With r2SCAN+rVV10, we obtain for tetragonal (P42/nmc) ZrO2 with Si on 6.25% of the cation sites (clamped to the polar phase's (111) plane at -1% biaxial strain, in its own lowest orientation, one quasi-random Zr30Si2O64 cell) (remark: not checked against measurements) a shortest pseudocubic lattice parameter of 5.057 Å, an intermediate axis length of the pseudocubic unit cell of 5.061 Å and a largest of the three pseudocubic cell lengths of 5.245 Å. Calculations on the reaction Cu(CF3C(O)CC(CF3)O)(hfac)* → Cu(hfac)* + CF3C(O)CC(CF3)O* on Al-terminated θ-CuAl2(001) (hfac: hexafluoroacetylacetonate) with harmonic transition-state theory on optB88-vdW//rev-vdW-DF2 (remark: the same calculation in rev-vdW-DF2 missed its lab check on barriers; the saddle has no imaginary mode on a rigid slab; the surface itself rearranges; further bonds break past the saddle) yield a log10 k_fwd (s⁻¹) at 200 °C of 5.3, a log10 k_fwd (s⁻¹) at 300 °C of 6.7, a log10 k_fwd (s⁻¹) at 400 °C of 7.7 and a log10 of the reverse rate constant in s⁻¹ at 300 °C, per site at unit coverages of -2.0. With RPBE//rev-vdW-DF2, we obtain for the reaction HI* → H* + I* on Rh(111) precovered with 6.0 I per nm² (1.01 nm² cell) (remark: any barrier to entering the layer is left out; the saddle is mainly another motion than the bond's breaking) an E_TS − E(gas-phase reactant) of 0.59 eV. Calculations on an isolated pair of neutral Fe and Mo atoms (lowest electronic state found, spin-unrestricted) with scalar-relativistic CCSD(T) (remark: less sure, as one determinant describes the pair poorly; unlike r2SCAN's) yield a difference between the numbers of majority- and minority-spin electrons at 1.1 Å of 2. Calculations on the band of the Si-O stretch of OH bonded to Si (mixed with the motion of the slab's own bonds; the lower in wavenumber of 2 such; 2 modes per cell) at the reacting site after the step O-H* + O-HfCl3* → (O)2HfCl2* + HCl (earlier: HfCl4 binds at O-H and loses Cl as HCl) on amorphous SiO2 surface with 4.1 OH groups per nm² (simulation cell of 1.5 nm²) with DFT (PBEsol) (remark: not checked against measurements; one small patch, and a learned potential made the glass; the product may have lower forms; rough, from few k-points) yield a total in-plane IR intensity per cell (both components added) of 190 km/mol. Calculations on the reaction SiCl2(g) → SiCl2* (addition to dangling bonds; the Si atom bridges the two sites) at the two atoms of one dimer (bare Ge and bare Ge) on clean germanium (001) surface with a 2×1 reconstruction (surface supercell of 2.56 nm²) with rev-vdW-DF2//r2SCAN+rVV10 (remark: not checked against measurements; one of the step's bonds has already formed) yield an adsorption energy of the reactant before it reacts (negative values mean binding) of -1.14 eV. Calculations on the gas-phase dissociation AlH2(OiPr) → AlH(OiPr) + H with r2SCAN-D4//ωB97X-D3(BJ) (remark: not checked against measurements) yield a bond dissociation energy at 0 K of 3.40 eV. With detailed balance with unit sticking on r2SCAN+rVV10//rev-vdW-DF2, we obtain for CH2CHCHCH2(ads) on Ru(0001) (remark: the same calculation in rev-vdW-DF2 missed its lab check on binding energies) a log10(k_d/s⁻¹) for desorption at 200 °C of -13.0, a log10(k_d/s⁻¹) for desorption at 300 °C of -7.6 and a log10(k_d/s⁻¹) for desorption at 400 °C of -3.8. With r2SCAN ΔSCF on HSE06 geometries, we obtain for an O atom (bonded to 1 H at 0.97 Å, 1 Ga at 1.84 Å and 1 In at 2.19 Å; bonded to the added H; 2.3 Å into the amorphous InGa3Zn2O8 from the interface) at C on O's site with added H (charge +4; spin moment 1 μB; 1.0 Å into the amorphous InGa3Zn2O8 from the interface) in a stack of amorphous HfO2 on an amorphous InGa3Zn2O8 substrate (remark: atoms' shifts narrowly missed their lab check; one small model of the interface; the mean of any spin-split line; includes a wider rearrangement of the stack; atoms move off their sites; a lower structure may be missing) a ΔBE (O 1s, same atom, with defect minus without) of 2.25 eV. Calculations on the gas-phase dissociative electron attachment e⁻ + Ga(tBu)3 → Ga(tBu)2⁻ + tBu with ωB97M-V//ωB97X-D3(BJ) (remark: not checked against measurements) yield a 0 K thermochemical threshold energy of 1.37 eV. Calculations on the gas-phase reaction SiH3(NMe2) + HF → SiH2F(NMe2) + H2 with ωB97M(2)//PBE0-D3(BJ) yield a reaction enthalpy at 298 K of -143.7 kJ/mol. With r2SCAN+rVV10, we obtain for single Cu atom on freestanding 1T-HfS2 monolayer with one S vacancy in the top S layer (deposited from above, final relaxed position, 47 atoms in the periodic sheet) (remark: the spin state depends on the k-mesh) an E_HOMO vs. vacuum level on the side with the atom of -5.02 eV and an energy of the lowest unoccupied state referenced to the atom-side vacuum level of -4.90 eV.